Calculated properties

1. AlN, Ta<sub>Al</sub> center, minimum-energy configuration at every charge state: DD-r²SCAN (remark: not checked against measurements) charge-state transition level (2+/+) referenced to the VBM 3.79 eV, pressure coefficient of the (+2/+1) transition level relative to the valence band maximum 0 meV/GPa, pressure derivative of the (+2/+1) level depth below the conduction-band minimum 44 meV/GPa
2. one additional Cl atom incorporated in an amorphous Ti<sub>42</sub>Si<sub>8</sub>N<sub>50</sub> matrix, in one cell, at the highest saddle of the easiest endless path, with nearby atoms Si 2.16, Ti 2.23, Si 2.37, Ti 2.43, Ti 2.54 Å away, without zero-point energy: PBEsol on rescaled r²SCAN geometries (remark: not checked against measurements; for H in metallic glasses such barriers are mostly above the measured ones; a learned potential made the glass) activation energy for permeation per atom relative to Cl<sub>2</sub> gas 1.59 eV
3. Si, C<sub>i</sub>-N<sub>Si</sub> associate, charge -1, C1 symmetry, local vibrational mode: the 3rd highest of 5: RPBE at r²SCAN's lattice vibrational wavenumber in the harmonic approximation using a cell with 64 sites and a single k point 662 cm^-1
4. B on S's site in free-standing monolayer 2H-WS2: HSE06 hybrid DFT (remark: such sites, shapes and spins missed their lab check) net magnetic moment from spin at q = -1 0.0 μ_B, d<sub>min</sub>(B–W) in charge state -1 2.11 Å, net atomic charge of B from Bader analysis, charge state -1 -0.38 e
5. Ir atom dissolved interstitially in amorphous Al<sub>2</sub>O<sub>3</sub>, charge 0 e, most stable site in each amorphous cell, cell-averaged: r2SCAN meta-GGA (remark: this method missed its lab check; a learned potential made the glass) distance between Ir and the closest atom 2.01 Å
6. F⁻-induced Si–Si bond scission in the silicon model cluster Si(SiH<sub>3</sub>)F<sub>2</sub>–SiH<sub>3</sub> in water, 1 M etchant, 3 more waters treated explicitly, associative channel: ωB97M-V/SMD//B3LYP-D4 (remark: this method missed its lab check; the change with temperature is unreliable) Gibbs energy of activation at 80 °C taken as the largest increase from the reactants or any preceding minimum 57.5 kJ/mol, log₁₀(k<sub>TST</sub>/s⁻¹) per bond (80 °C, [etchant] = 1 M) 4.4
7. gas-phase reaction BHBr2 → BHBr + Br: a collision-limit estimate on PBE0-D3(BJ) with Lindemann falloff (remark: not checked against measurements) log10 of an upper bound on the rate constant in s⁻¹ at 300 °C, in 100 Pa of N<sub>2</sub> -26.0
8. isolated TiO<sub>2</sub>(112) slab of 6 cation layers cleaved from bulk anatase (I41/amd), 3 HF adsorbed on each surface per 29 Å² cell: HSE06 on r²SCAN+rVV10 geometries (remark: not checked against measurements; these methods wrongly put other TiO2 phases below rutile) excess energy over bulk rutile (space group P42/mnm) and isolated HF at 0 K -376.9 meV per cation, bulk transformation energy from rutile (P42/mnm) to the polymorph from which the slab was cut -91.7 meV per cation
9. MIM structure with a monoclinic HfO<sub>2</sub>(010) dielectric and TiN(001) electrodes, O atom (bonded to 3 Hf at 2.06 to 2.18 Å; 4.4 Å into the monoclinic HfO2(010) from the electrode's outer plane) in a stack: LAK ΔSCF on r²SCAN geometries (remark: atoms' shifts narrowly missed their lab check; one small model of the interface; the stack has a lower, rebuilt form; the shift's zero is unsure by a few tenths of an eV) O 1s XPS chemical shift referenced to the average binding energy of sites 3 to 5.5 Å from the metal in monoclinic HfO<sub>2</sub>(010) 0.36 eV
10. adlayer of RhCp on Rh(211), slab area 1.07 × 10⁻¹⁴ cm² per cell: rev-vdW-DF2 (remark: at best metastable in rev-vdW-DF2; a forced packing, past saturation) Φ(θ = 4.7 nm⁻²) 3.84 eV, average Bader charge per adsorbate at a coverage of 4.7 nm⁻² -0.01 e
11. zinc blende AlN with Lu on 50% of the cation sites, stress-free, one quasi-random Al24Lu24N48 cell: r2SCAN meta-GGA (remark: not checked against measurements) energy relative to the wurtzite phase 142.5 meV per formula unit
12. gas-phase dissociative ionization e⁻ + Zn(MeCp)2 → Zn(MeCp)⁺ + MeCp + 2 e⁻: r²SCAN-D4//ωB97X-D3(BJ) (remark: not checked against measurements) thermodynamic threshold (T = 0 K) 9.94 eV
13. Al_Sc substitutional defect at the Al<sub>3</sub>Sc(111)/Ti(0001) coincidence-lattice interface, one antisite atom per 0.87 nm², matched at 1:4 surface cells, rotated by 0°, Ti strained by -1.6% and -1.6%: RPBE (remark: the same calculation in r2SCAN missed its lab check; an idealized interface, with no sites tried inside the Ti; the conductor would break within itself first) Rice–Wang ΔW<sub>sep</sub> per antisite atom, antisite on the Al<sub>3</sub>Sc fracture surface (negative = embrittling) 0.70 eV
14. the gas-phase ion-pair formation e⁻ + SnMe3(NHMe) → SnMe3⁻ + NHMe⁺ (rearranged) + e⁻: ωB97M-V//ωB97X-D3(BJ) (remark: not checked against measurements) thermodynamic threshold (T = 0 K) 7.35 eV
15. gas-phase dissociative electron attachment e⁻ + GaCpMe2 → GaCpMe + CH3⁻: PBE0-D3(BJ)//ωB97X-D3(BJ) (remark: not checked against measurements) thermodynamic threshold (T = 0 K) 3.11 eV
16. NH3 adsorbed on Mo(110): r²SCAN+rVV10//rev-vdW-DF2 (remark: the same calculation in rev-vdW-DF2 missed its lab check on binding energies) harmonic-oscillator adsorption free energy at 10 Pa, 200 °C -0.09 eV, harmonic-oscillator adsorption free energy at 10 Pa, 300 °C 0.13 eV, harmonic-oscillator adsorption free energy at 10 Pa, 400 °C 0.34 eV
17. clean C54-TiSi<sub>2</sub>(001) surface, reaction Ru(tmm)(CO)3 → Ru(tmm)(CO)2* + CO* (Ru(tmm)(CO)3 = tricarbonyl(trimethylenemethane)ruthenium) at a full inhibitor layer of acetylacetone (enol) (bound by Hacac → C5H7O2* + H*; 2.6 per nm²), 1.57 nm² of surface per supercell: rev-vdW-DF2//r²SCAN+rVV10 (remark: not checked against measurements; a higher saddle may lie on the way; from a constrained structure, not a true saddle; the inhibitors move aside, over an unknown barrier; the slab has a lower form) transition-state energy relative to the separated reactants 1.91 eV, activation energy from the adsorbed state 2.32 eV, ΔE<sub>TS</sub>, inhibited minus uninhibited surface, each at its best site 4.17 eV
18. ordered Hf<sub>0.5</sub>Zr<sub>0.5</sub>O<sub>2</sub> (Pc), V<sub>O</sub>-V<sub>Hf</sub> associate, polar orthorhombic phase, Hf and Zr in alternate (001) planes, charge -1, spin 1/2, on the O site with 2 Hf and 1 Zr at a mean 2.11 Å, about C1 symmetry, nucleus: O with 2 Hf at 2.06 to 2.13 Å, 1 O at 2.22 Å and 1 Zr at 2.23 Å, 2.22 Å from the atom with the most spin: PBEsol on HSE06 geometries (remark: this charge is never the stable one) isotropic part of the ¹⁷O hyperfine tensor -38.8 MHz, ¹⁷O anisotropic hfi parameter (A∥ − a)/2 -50.4 MHz, C<sub>Q</sub>(¹⁷O) -4.41 MHz, local spin population from Voronoi analysis 0.323 electrons
19. amorphous InGaZnO<sub>4</sub> capped with amorphous Al<sub>2</sub>O<sub>3</sub>, Al atom (bonded to 5 O at 1.80 to 1.96 Å; 0.1 Å into the amorphous Al2O3 from the interface) in a stack: HSE06 ΔSCF (remark: atoms' shifts narrowly missed their lab check; one small model of the interface; the frozen core made Al's shifts 12% off in test molecules) Al 2p binding energy shift relative to the average inside the amorphous Al<sub>2</sub>O<sub>3</sub> 0.21 eV
20. RuSi (Pm-3m), randomly placed Ru vacancies, 11.8 per 100 lattice sites, or 24% of the Ru sites: r²SCAN on PBEsol geometries approximate Si share of the projected DOS at the Fermi level 19 %, approximate Ru share of the projected DOS at the Fermi level 80 %
21. the reaction SiOC(CH3)(CHC(CH3)(O))* → acac* + Si* on Cu(111), acac: acetylacetonate: rev-vdW-DF2 (remark: this method missed its lab check) activation energy from the adsorbed reactant 0.76 eV
22. reaction Ru(CH3C(CH)CHC(CH2)CH3)(EtCp)* → Ru(EtCp)* + CH3C(CH)CHC(CH2)CH3* on Ru(0001): RPBE//rev-vdW-DF2 (remark: this method puts whole depositions too far uphill) Δ<sub>r</sub>E for separately adsorbed species -0.49 eV
23. gaseous SnO, name: tin monoxide: binary-encounter-Bethe (BEB) theory on Hartree-Fock orbitals with an ωB97M-V threshold (remark: not checked against measurements; its ionization threshold is unsure) electron impact energy at maximum σ<sub>ion</sub> 67 eV
24. α-quartz SiO2 (P3221), interstitial Si, charge +3, spin 1/2, about C1 symmetry, nucleus: O with 2 Si at 1.58 to 1.67 Å, 1.58 Å from the atom with the most spin: r²SCAN on HSE06 geometries (remark: this charge is never the stable one) C<sub>Q</sub>(¹⁷O) -4.95 MHz, local spin population from Voronoi analysis 0.045 electrons